CrNbCSi in R3m, rhombohedral, -2.4% (0001) biaxial strain
functional: DFT (PBEsol)
lattice constant a: 2.898 Å
lattice constant c: 19.55 Å
density: 6.480 g/cm³
mean distance to the nearest neighbour: 2.151 Å
shortest distance from C to its first shell of neighbours: 1.926 Å
longest distance from C to its first shell of neighbours: 2.161 Å

rock-salt HfC in Fm-3m, cubic, 10 GPa
functional: DFT (PBEsol)
lattice constant a: 4.550 Å
density: 13.44 g/cm³
mean distance to the nearest neighbour: 2.275 Å
shortest distance from C to its first shell of neighbours: 2.275 Å
longest distance from C to its first shell of neighbours: 2.275 Å
change in volume: -3.578 %
experiment: HfC (Fm-3m) at ambient pressure: a = 4.64 Å; HfC (NaCl type, Fm-3m) at ambient pressure: density = 12.6 g/cm³

InBP2 in P-4m2, tetragonal, +1% (001) biaxial strain
functional: DFT (PBE)
lattice constant a: 3.630 Å
lattice constant c: 5.553 Å
density: 4.256 g/cm³
mean distance to the nearest neighbour: 2.199 Å
shortest distance from In to its first shell of neighbours: 2.505 Å
longest distance from In to its first shell of neighbours: 2.505 Å

Ba4HfZrTi2O12 in I4/mmm, tetragonal, +0.5% (001) biaxial strain
functional: DFT (PBEsol)
lattice constant a: 8.176 Å
lattice constant c: 8.178 Å
density: 6.723 g/cm³
mean distance to the nearest neighbour: 2.183 Å
shortest distance from Zr to its first shell of neighbours: 2.053 Å
longest distance from Zr to its first shell of neighbours: 2.109 Å